Computed values

compound & case & theory & remark & result \\
\hline
HNMe2 adsorbed on β-Si3N4(0001) with 6.0 F and 6.0 NH per nm² & coverage 0.67 per nm², intact & ωB97M-V//r²SCAN+rVV10 & not checked against measurements & adsorption energy, defined as E(adsorbate/surface) − E(surface) − E(free adsorbate) -0.53 eV \\
HfCp2Me2 adsorbed on hydroxylated monoclinic ZrO2(-111), with 4.5 bridging OH per nm² & intact molecule, surface coverage 0.75 nm^-2 & r²SCAN+rVV10 & not checked against measurements; a bond of the surface opens & adsorption energy, defined as E(adsorbate/surface) − E(surface) − E(free adsorbate) -1.07 eV \\
benzene adsorbed on bare W(110) & coverage 0.88 per nm², intact & rev-vdW-DF2 & the same calculation in r2SCAN+rVV10 missed its lab check & adsorption energy, defined as E(adsorbate/surface) − E(surface) − E(free adsorbate) -2.53 eV \\
Ru(EtCp)2 adsorbed on hydroxylated anatase TiO2(001), with 4.7 terminal OH per nm² & intact molecule, surface coverage 0.78 nm^-2 & HSE06-D3//r²SCAN+rVV10 & not checked against measurements; the real surface's reconstruction is left out & adsorption energy, defined as E(adsorbate/surface) − E(surface) − E(free adsorbate) -1.23 eV \\
aniline adsorbed on bare In0.5Ga0.5As(110) & intact molecule, surface coverage 0.69 nm^-2 & HSE06-D3//r²SCAN+rVV10 & the same calculation in r2SCAN+rVV10 missed its lab check; the alloy is an ordered stand-in & adsorption energy, defined as E(adsorbate/surface) − E(surface) − E(free adsorbate) -1.50 eV \\
SiMe3Cl adsorbed on TiN(111), with a full layer of NH in the places of the next N & intact molecule, surface coverage 1.08 nm^-2 & rev-vdW-DF2 & not checked against measurements; an idealized termination & adsorption energy, defined as E(adsorbate/surface) − E(surface) − E(free adsorbate) -0.42 eV \\
SiCl3OCH3 adsorbed on Si-terminated TaSi2(10-12) & - & rev-vdW-DF2 & this method missed its lab check & energy of adsorption (negative = exothermic) -0.52 eV; formation energy against CH4(g), H2O(g), SiH4(g), HCl(g) and H2(g) -2.72 eV \\
HCl adsorbed on GaN(0001) with NH2 on 3/4 of the top Ga atoms and NH3 on the remaining 1/4 & intact molecule, surface coverage 0.95 nm^-2 & RPA@PBEsol//r²SCAN+rVV10 & not checked against measurements; the slab has an unscreened polarization field; at best metastable, as a reacted form is lower in r2SCAN+rVV10 & adsorption energy, defined as E(adsorbate/surface) − E(surface) − E(free adsorbate) -0.09 eV \\
HNMe2 adsorbed on α-cristobalite SiO2(101) with 4.9 single silanols per nm² & coverage 0.61 per nm², intact & RPA+rSE@PBEsol//r²SCAN+rVV10 & the same calculation in CCSD(T)-corrected RPA+rSE missed its lab check & adsorption energy, defined as E(adsorbate/surface) − E(surface) − E(free adsorbate) -0.84 eV \\
HCl adsorbed on the Al/Ni-terminated NiAl(110) surface & - & r²SCAN+rVV10//rev-vdW-DF2 & the same calculation in rev-vdW-DF2 missed its lab check & energy of adsorption (negative = exothermic) -0.24 eV \\
SiHF3 on Si-terminated C54-TiSi2(111) & - & optB88-vdW//rev-vdW-DF2 & the same calculation in rev-vdW-DF2 missed its lab check; a pose with a barely broken bond is lower; some starts fell apart, so it may be short-lived & energy of adsorption (negative = exothermic) -0.25 eV; E_form (ref. HF(g), SiH4(g), H2(g)) -4.32 eV \\
Ru(acac)3 adsorbed on Ru(0001), with a quarter layer of O in hcp hollows (2×2) & intact molecule, surface coverage 0.57 nm^-2 & vdW-DF2 & not checked against measurements; partly dissociated, with a bond stretched by over 18% & adsorption energy, defined as E(adsorbate/surface) − E(surface) − E(free adsorbate) -1.51 eV \\
Al(acac)(CH3)2 adsorbed on Al-terminated RuAl(100) & acac: acetylacetonate & r²SCAN+rVV10//rev-vdW-DF2 & the same calculation in rev-vdW-DF2 missed its lab check & energy of adsorption (negative = exothermic) -2.65 eV; formation energy referenced to solid Al and gas-phase CH4, H2O and H2 2.72 eV \\
hexafluoroacetylacetone (enol) adsorbed on bare monoclinic WO3(001) & intact molecule, surface coverage 0.92 nm^-2 & HSE06-D3//r²SCAN+rVV10 & not checked against measurements & adsorption energy, defined as E(adsorbate/surface) − E(surface) − E(free adsorbate) -0.86 eV \\
IrF4 on the silicon-terminated IrSi(011) surface, Miller index referred to axes b < a < c & - & optB88-vdW//rev-vdW-DF2 & the same calculation in rev-vdW-DF2 missed its lab check; some starts fell apart, so it may be short-lived & energy of adsorption (negative = exothermic) -4.65 eV; formation energy referenced to solid Ir and gas-phase HF and H2 -0.20 eV \\
RuCp2 adsorbed on hydroxylated rutile SnO2(110), with 4.7 terminal OH and 4.7 bridging OH per nm² & coverage 0.78 per nm², intact & r²SCAN+rVV10 & not checked against measurements; the gap nearly closes, so it's sensitive to the cell and method; depends on the slab's thickness & adsorption energy, defined as E(adsorbate/surface) − E(surface) − E(free adsorbate) -0.68 eV \\
SiMe3(NMe2) adsorbed on fluorinated bixbyite Y2O3(111), with 3.1 bridging F per nm² & intact molecule, surface coverage 0.52 nm^-2 & r²SCAN+rVV10 & not checked against measurements & adsorption energy, defined as E(adsorbate/surface) − E(surface) − E(free adsorbate) -1.21 eV \\
EtCOOH adsorbed on bare Cu(111) & intact molecule, surface coverage 1.14 nm^-2 & r²SCAN+rVV10 & this method missed its lab check & adsorption energy, defined as E(adsorbate/surface) − E(surface) − E(free adsorbate) -0.72 eV \\
AlMe3 adsorbed on bare amorphous HfO2 & intact molecule, surface coverage 0.84 nm^-2 & RPBE-D3//r²SCAN+rVV10 & not checked against measurements; one small patch, and a learned potential made the glass; counts from the monomer, though the vapour can be largely dimers & adsorption energy, defined as E(adsorbate/surface) − E(surface) − E(free adsorbate) -1.89 eV \\
MoCp(CO)2(NO) adsorbed on Mo(321) & - & rev-vdW-DF2 & this method missed its lab check & energy of adsorption (negative = exothermic) -6.31 eV; ΔE_form, energy zero set by solid Mo and CH4, H2O, NH3 and H2 gases 5.46 eV \\
SO2 on a Si(100)-(2×1) slab whose dimers each hold one OH and one H, with all OH on the same side of the row & intact molecule, surface coverage 0.85 nm^-2 & r²SCAN+rVV10 & not checked against measurements; at best metastable, as a reacted form is lower in r2SCAN+rVV10 & adsorption energy, defined as E(adsorbate/surface) − E(surface) − E(free adsorbate) -0.57 eV \\
F2 adsorbate on 4H-SiC(0001) with a complete Si–OH termination layer & intact molecule, surface coverage 1.02 nm^-2 & rev-vdW-DF2//r²SCAN+rVV10 & not checked against measurements; an idealized termination; at best metastable, as a reacted form is lower in r2SCAN+rVV10 & adsorption energy, defined as E(adsorbate/surface) − E(surface) − E(free adsorbate) -0.17 eV \\
C2H2 on the (111) surface of rhodium precovered with 4.0 CH3C species per nm² & slab area 1.01 × 10⁻¹⁴ cm² per cell & RPBE//rev-vdW-DF2 & the same calculation in rev-vdW-DF2 missed its lab check on clean surfaces & energy of adsorption (negative = exothermic) -1.79 eV; shift in adsorption energy vs. the clean surface (positive if weaker) 0.30 eV \\
hexafluoroacetylacetone (enol) adsorbed on a free monolayer of MoS2 & intact molecule, surface coverage 0.72 nm^-2 & rev-vdW-DF2//r²SCAN+rVV10 & not checked against measurements & adsorption energy, defined as E(adsorbate/surface) − E(surface) − E(free adsorbate) -0.50 eV \\
GaEt3 adsorbed on hydroxylated bixbyite In2O3(111), with 3.4 bridging OH per nm² & intact molecule, surface coverage 0.56 nm^-2 & HSE06-D3//r²SCAN+rVV10 & not checked against measurements; at best metastable, as a reacted form is lower in r2SCAN+rVV10 & adsorption energy, defined as E(adsorbate/surface) − E(surface) − E(free adsorbate) -1.72 eV \\
adsorbed iodine atom on TiSi(210) with Si termination (unit cell with b < c < a) & - & RPBE//rev-vdW-DF2 & the same calculation in rev-vdW-DF2 missed its lab check & energy of adsorption (negative = exothermic) -2.09 eV; formation energy with HI(g) and H2(g) as reference states -1.06 eV \\
Al(N(CH3)2)F2 on the Al-terminated Al3Ta(110) surface & - & optB88-vdW//rev-vdW-DF2 & the same calculation in rev-vdW-DF2 missed its lab check & energy of adsorption (negative = exothermic) -2.77 eV; ΔE_form, energy zero set by solid Al and CH4, NH3, HF and H2 gases -4.10 eV \\
H2S adsorbed on bare α-Al2O3(1-102) & coverage 0.82 per nm², intact & HSE06-D3//r²SCAN+rVV10 & not checked against measurements; at best metastable, as a reacted form is lower in r2SCAN+rVV10 & adsorption energy, defined as E(adsorbate/surface) − E(surface) − E(free adsorbate) -0.89 eV \\
freestanding WSe2 monolayer with adsorbed CF2 & intact molecule, surface coverage 0.66 nm^-2 & r²SCAN+rVV10 & not checked against measurements & adsorption energy, defined as E(adsorbate/surface) − E(surface) − E(free adsorbate) -0.19 eV \\
C2H2 adsorbed on Si-terminated tetragonal MoSi2(112) precovered with 7.3 Si per nm² & 1.24 nm² cell & optB88-vdW//rev-vdW-DF2 & the same calculation in rev-vdW-DF2 missed its lab check on clean surfaces; the surface itself rearranges; the layer rearranges into a lower form than its reference; the search may have missed a lower arrangement of the layer & energy of adsorption (negative = exothermic) -2.52 eV; shift in adsorption energy vs. the clean surface (positive if weaker) -0.28 eV \\
CH2CHI adsorbed on Ir(111) & - & r²SCAN+rVV10//rev-vdW-DF2 & the same calculation in rev-vdW-DF2 missed its lab check; some starts fell apart, so it may be short-lived & energy of adsorption (negative = exothermic) -2.24 eV; E_form (ref. CH4(g), HI(g), H2(g)) 0.96 eV \\
HBr on 2×1-reconstructed Si0.5Ge0.5(100) with both atoms of each dimer capped by one H & intact molecule, surface coverage 0.82 nm^-2 & HSE06-D3//r²SCAN+rVV10 & not checked against measurements; one random arrangement of the alloy & adsorption energy, defined as E(adsorbate/surface) − E(surface) − E(free adsorbate) -0.29 eV \\